orthorhombic nickel monosilicide in Pnma, #62, (100) slab, MnP-type structure, axes b < a < c, 15.3 Å slab, cut between atomic planes 0.87 Å apart, with Ni outermost on one side and Si on the other, reconstructed in a cell of 5.56 × 6.69 Å, on the side cut with Ni outermost, for the Ni atom 0.47 Å below the outermost atom
functional: DFT-r2SCAN
remark: r2SCAN probably overstates the clean faces' magnetism
net Bader charge: -0.32 e
d_min(Ni-Si): 2.207 Å

interstitial C near the interfaces of SiO2 on 4H-SiC(0001) and (000-1), 0.7 Å into the 4H-SiC from interface 2, the C face, (000-1), of 4H-SiC against SiO2, bonded to 1 C + 3 Si at charge +2, bonded to 1 C + 1 H + 2 Si at charge -2
functional: DFT-HSE06
remark: one site in one model; one charge is only metastable; the defect moves or rebonds away from this site; its depth differs with its charge; this method missed its lab check; includes rebonding
ε_vert(-2 → -1) − E_VBM of 4H-SiC: 2.35 eV
E_relax after vertical transition (-2 → -1): 1.31 eV
ΔQ = (Σ m_i ΔR_i²)^½ between charge states -1 and -2: 2.8 amu^½ Å

amorphous mixed oxide of indium, gallium and zinc in the atomic proportions 2:2:1, Ga atom (bonded to 4 O at 1.85 to 1.90 Å), defect-free quenched configuration #3
functional: DFT-r2SCAN
remark: such values missed their lab check; a learned potential made the glass; the sign means little, as η is near 1
⁷¹Ga NMR quadrupolar coupling parameter C_Q: 13.9 MHz
asymmetry parameter η of the electric field gradient tensor: 0.95

freestanding corundum-type Ga2O3 (α phase, R-3c) nanosheet with (11-20) faces and a thickness of 3 cation layers, indices in the a, b, c = 5.0, 5.0, 13.4 Å setting, adsorbate-free
functional: r2SCAN+rVV10
remark: the same calculation in HSE06 missed its lab check; it may have no barrier to the lower form; only metastable; the k-mesh can miss a band edge
ionisation energy I from bulk E_v (mean of top and bottom faces): 8.67 eV

MgO in the rock-salt structure with Be occupying 4 of the 16 Mg sites in the cell, stress-free P1 structure, one SQS configuration, axes of the pseudocubic cell with a ≤ b ≤ c
functional: DFT (LDA)
remark: not checked against measurements; includes local shifts around the defects
mean Mg polar displacement ⟨u_a⟩: 0.043 Å
average Mg polar off-centering along b: 0.047 Å
mean Mg polar displacement along the c axis: 0.068 Å
ionic dipole moment per unit volume from formal charges: 49.7 μC/cm²

complex of an O vacancy with extra H and F near the SiO2/InGaZnO4 interface (both amorphous, model 2), 0.5 Å from interface 2 on the amorphous InGaZnO4 side
functional: DFT-HSE06
remark: one site in one model; shallow levels aren't counted
q for E_VBM ≤ E_F ≤ E_CBM in a-InGaZnO4: 2 e

ZrO2 (polar orthorhombic, No. 29) doped with Y and Nb on 6.25% and 6.25% of the cation sites respectively, film orientation (001), 0% biaxial strain, single quasi-random Zr28Y2Nb2O64 supercell, lowest unconstrained path located for switching 32 formula units
functional: DFT-PBEsol
remark: not checked against measurements
ferroelectric switching energy barrier: 29.0 meV per formula unit

Rh_3 on clean rutile TiO2(110), unreacted adsorbed state
functional: DFT-PBEsol
remark: the same calculation in r2SCAN+rVV10 missed its lab check; depends on the slab's thickness
energy of the heaped or upright form less the flat-lying form: 0.37 eV

Th at the Σ9 symmetric tilt grain boundary with [1-10] tilt axis and (221) habit plane in fcc Ir, replacing iridium 2.4 Å from the grain-boundary plane, one solute atom for every 0.89 nm²
functional: DFT-r2SCAN
remark: this method missed its lab check
energy of the segregated solute minus that of the solute on a substitutional site in bulk Ir: -1.56 eV

neutral O atom interacting with a neutral Ca atom in vacuum, lowest electronic state identified
functional: scalar-relativistic r2SCAN
energy gap between the two lowest electronic configurations found at 0.45 Å: 0.36 eV
energy gap between the two lowest electronic configurations found at 0.5 Å: 0.63 eV
energy gap between the two lowest electronic configurations found at 0.6 Å: 0.74 eV
energy gap between the two lowest electronic configurations found at 0.7 Å: 0.39 eV
energy gap between the two lowest electronic configurations found at 0.8 Å: 0.60 eV
energy gap between the two lowest electronic configurations found at 0.9 Å: 0.85 eV

clean W(110) surface, reaction MoO2Cl2 → MoO2Cl* + Cl* at a full inhibitor layer of acetic acid (bound by AcOH → C2H3O2* + ½ H2; 7.4 per nm²), less one molecule per cell,, simulation cell cross-section 1.48 nm²
functional: r2SCAN+rVV10
remark: an unconfirmed saddle; the inhibitors move aside, over an unknown barrier
d_TS(Mo–Cl), reacting atoms: 2.97 Å
d_TS(Cl–W), reacting atoms: 2.40 Å

TiCl4 adsorbed on Ge(100)-(2×1), with one OH and one H on each dimer, and every OH on the same side of the row, coverage 0.78 per nm², intact
functional: rev-vdW-DF2//r2SCAN+rVV10
remark: not checked against measurements
adsorbate binding energy E_b (more negative = stronger binding): -1.04 eV

c-elemental silicon, Zn_Si–H_i, overall spin moment 1 μB when the defect charge is 0, 0 μB when it is -1
functional: DFT-HSE06
remark: such values missed their lab check
effective vibrational energy ħΩ of the charge 0 state along the 0/-1 configuration coordinate: 24 meV
reorganization energy in charge state -1, from the optimized geometry of charge state 0: 0.15 eV
Huang–Rhys factor in charge state -1, starting from the geometry of charge state 0: 5.3
effective vibrational energy ħΩ of the charge -1 state along the 0/-1 configuration coordinate: 29 meV
PL band width W(0 K) for electron capture by the 0 state: 0.16 eV

half-Heusler MgPtSb in F-43m, r2SCAN structure
functional: DFT-HSE06
mean Fermi velocity v_F: 10.4 ×10⁵ m/s

β-trisilicon tetranitride, Au_Si
functional: DFT-r2SCAN
remark: the spin is unsure
number of unpaired electrons in the -2 charge state: 1
number of unpaired electrons in the -3 charge state: 0.0
m_loc(Au), q = -2, PAW-sphere projection: 0.38 Bohr magnetons

the gas-phase dissociative electron attachment e⁻ + GeCl3(dmp) → GeCl3⁻ + dmp, dmp: 3-dimethylaminopropyl
functional: B2GP-PLYP-D3(BJ)//ωB97X-D3(BJ)
remark: not checked against measurements
thermochemical reaction threshold ΔE(0 K): -0.35 eV

neutral Cu atom interacting with a neutral In atom in vacuum, lowest-lying state found, taken as positive with the positive pole at In
functional: scalar-relativistic r2SCAN
permanent dipole moment (PDM) at R = 0.3 Å: 1.13 D
permanent dipole moment (PDM) at R = 0.35 Å: 0.33 D
permanent dipole moment (PDM) at R = 0.4 Å: 1.62 D
permanent dipole moment (PDM) at R = 0.45 Å: 0.46 D
permanent dipole moment (PDM) at R = 0.5 Å: -1.16 D
permanent dipole moment (PDM) at R = 0.6 Å: -1.41 D

clean Ru(0001) surface, reaction Ru(EtCp)(dmpd) → C14H19Ru* + H* (by C-H scission; Ru(EtCp)(dmpd) = (2,4-dimethylpentadienyl)(ethylcyclopentadienyl)ruthenium) at a full inhibitor layer of acetylacetone (enol) (bound by Hacac → C5H7O2* + ½ H2; 2.5 per nm²), less one molecule per cell,, simulation cell cross-section 1.57 nm²
functional: r2SCAN+rVV10
d_TS(C–H), reacting atoms: 1.55 Å
d_TS(H–Ru), reacting atoms: 1.72 Å
d_TS(C–Ru), reacting atoms: 2.33 Å

sublimation 1/3 Ga3(CH4N)3H6(s) → GaCH6N(g) (CH4N has SMILES C[NH-]), molecular crystal, space group Pna21, 4 formula units per primitive cell
functional: r2SCAN-D4//rev-vdW-DF2
remark: the same calculation in rev-vdW-DF2 missed its lab check on differences between like compounds
magnitude of the static lattice energy (vibrations neglected): 148.0 kJ mol⁻¹
enthalpy of sublimation at 298 K, estimated as the static sublimation energy minus 2RT: 143.1 kJ mol⁻¹

regular O atom near the a-HfO2/a-In3GaZn2O8 interface, 6.4 Å into the amorphous In3GaZn2O8 from interface 1, total charge +1, reaction: O-H → H on another O, sought towards the channel's middle
functional: DFT-HSE06
remark: one path at one site in one model; an end point may not be fully relaxed; may include a change elsewhere in the stack; not checked against measurements
activation energy of the forward reaction: 0.36 eV
backward barrier: 0.02 eV
ΔE = E_final − E_initial: 0.34 eV

the aqueous cleavage of the Si-O bond of Si(OH)3-OHf(OH)3 (a cluster model of a silicate of Hf) by F⁻, 3 further explicit waters, etchant at 1 mol/L, an alternative to the lowest path found, associative path
functional: ωB97M-V/SMD//B3LYP-D4
remark: this method missed its lab check; the metal has fewer neighbors than in many solids, so may react far more easily than its film; the metal may hold too few waters; forms with a further bridge, which can be much lower, were left out
Gibbs free energy barrier at 25 °C (largest rise from the reactants or any preceding minimum): 63.5 kJ mol⁻¹

methyl-terminated amorphous SiO2 with residual OH (2.8 Si-CH3 and 1.4 OH per nm²), a model of SiOCH, reaction O-H* + AlMe2(OiPr) → O-AlMe2* + iPrOH (AlMe2(OiPr) = isopropoxodimethylaluminium), simulation cell cross-section 1.45 nm²
functional: HSE06-D3(BJ)//r2SCAN+rVV10
remark: not checked against measurements; one patch of a glass that a learned potential made; the slab may have a lower form
ΔE_r for forming the adsorbed products from the non-interacting reactants: -2.09 eV
ΔE, separated reactants → separated products: -0.65 eV
E_des of the gaseous product: 1.43 eV

InGaZnO4 in the amorphous phase, In atom (neighbours O at 2.08, 2.14, 2.21, 2.26 and 2.28 Å; H at 1.89 Å; nearest metal Zn at 3.02 Å; 1.89 Å from the defect) at an O vacancy holding two H (charge 0; as two H on metals; the missing O was bonded to 3 In and 1 Zn; nearest metals Zn at 1.9 Å, In at 2.2 Å, In at 2.2 Å, In at 2.3 Å and Zn at 3.0 Å)
functional: DFT-r2SCAN
remark: such values missed their lab check, which had only other elements; a learned potential made the glass
¹¹⁵In nuclear quadrupole coupling constant (C_Q): 219 MHz
asymmetry parameter η of the electric field gradient tensor: 0.07

Si in place of one Co atom 0.9 Å below the Co/Si-terminated CoSi(100) surface, Si relaxes off the site
functional: r2SCAN+rVV10 on rescaled rev-vdW-DF2 geometries
remark: the same calculation in rev-vdW-DF2 missed its lab check on pure metals; the slab may have a lower magnetic state
energy of the impurity at this site relative to the same kind of site 4.3 Å deep (negative means more stable here): -1.81 eV

gas-phase dissociative electron attachment e⁻ + BMe(NH2) → B(NH2) + CH3⁻
functional: B2GP-PLYP-D3(BJ)//ωB97X-D3(BJ)
remark: not checked against measurements
thermochemical reaction threshold ΔE(0 K): 3.02 eV

bare TiN(100) compared with a-Si3N4 terminated by 4.3 NH2 and 4.3 NH groups per nm², initial uptake of bis(ethylcyclopentadienyl)ruthenium after the inhibitor butanal (100 Pa; a full layer wherever it stays), at 10 Pa precursor
functional: transition-state theory on r2SCAN+rVV10 (no better than guessing on published processes)
remark: this method missed its lab check on sticking probabilities; first steps on ideal surfaces, not a film's selectivity; one patch of a glass that a learned potential made; the slab has a lower form; this approach missed its lab check on selectivity; uptake on Si3N4 is rough; uptake on TiN(100) is rough
decades of uptake selectivity, TiN(100) over Si3N4, at 150 °C: -8.3
decades of uptake selectivity, TiN(100) over Si3N4, at 250 °C: -6.6
decades of uptake selectivity, TiN(100) over Si3N4, at 350 °C: -5.5

antipolar orthorhombic (Pbca) HfO2 with Sc on 12.5% of the cation sites and Ta on 12.5% of the cation sites, stress-free, one quasi-random Hf24Sc4Ta4O64 cell
functional: HSE06 on r2SCAN+rVV10 geometries
remark: not checked against measurements
HOMO offset relative to the polar orthorhombic Pca2_1 phase, with levels aligned at the anions: -0.09 eV
CBO with respect to the polar Pca21 phase, aligned at the anions: -0.13 eV

amorphous oxide of In and Ga in the atomic ratio 1:2, O atom (bonded to 2 In and 2 Ga; 3.59 Å from the defect) at an O vacancy (charge +2; the missing O was bonded to 1 In and 2 Ga; nearest metals Ga at 2.1 Å, In at 2.1 Å, Ga at 2.2 Å, Ga at 2.6 Å and Ga at 3.4 Å)
functional: LAK on r2SCAN geometries
remark: such values missed their lab check; a learned potential made the glass; includes a lasting rearrangement of the glass
¹⁷O quadrupole coupling constant (C_Q): 3.34 MHz

amorphous oxide of In and Zn in the atomic ratio 1:3, random atom, pristine structure
functional: LAK ΔSCF on r2SCAN geometries
remark: not checked against measurements; a learned potential made the glass
O 1s core-level shift (CLS) averaged over 32 sites and referenced to the mean O binding energy in the defect-free film: 0.02 eV
XPS binding-energy shift of O 1s from the oxygen average in the defect-free film (lowest value among 32 sites): -0.66 eV
O 1s binding energy minus its mean over O atoms in the defect-free film, highest of 32 sites: 0.62 eV
intersite spread in the chemical shift of the O 1s photoelectron binding energy (1σ, 32 sites): 0.30 eV
average O 1s BE shift for the 6 sites with 2 In and 2 Zn nearest neighbors (vs. the O mean in the defect-free film): 0.05 eV
average O 1s BE shift for the 3 sites with 3 In and 1 Zn nearest neighbors (vs. the O mean in the defect-free film): 0.09 eV

Si0.5Ge0.5(100)-(2×1), with one H on each dimer atom, then modified (H replaced by F: 1.6 per nm²), recoil ejection of SiF from the surface, recoil group: whole SiF, direction: outward normal, Si-Ge bonds to surface: 3, depth of group's Si below highest atom: 1.53 Å, cell: 1.22 nm², temperature: 0 K
functional: DFT-r2SCAN
remark: not checked against measurements
frozen-fragment dissociation energy for loss of neutral SiF: 5.87 eV

amorphous Al2O3 film surface with an areal OH density of 7.2/nm², reaction Mo(CO)6 → Mo(CO)5* + CO at a full inhibitor layer of methanethiol (bound by MeSH + OH* → CH3S* + H2O; 4.5 per nm²), simulation cell cross-section 1.11 nm²
functional: r2SCAN+rVV10
remark: not checked against measurements; from a constrained structure, not a true saddle; one patch of a glass that a learned potential made; the slab has a lower form
energy of the transition state with respect to the separated reactants: 2.21 eV
E_a from the adsorbed state: 2.90 eV

gaseous ZnCl(NCO)
functional: PBE0-D3(BJ)
Zn-Cl bond distance, center to ligand: 2.057 Å
Zn-N bond distance, center to ligand: 1.777 Å
IAO partial charge of the central Zn atom: 1.40 e
QTAIM atomic charge q(Zn) at the central atom: 1.18 e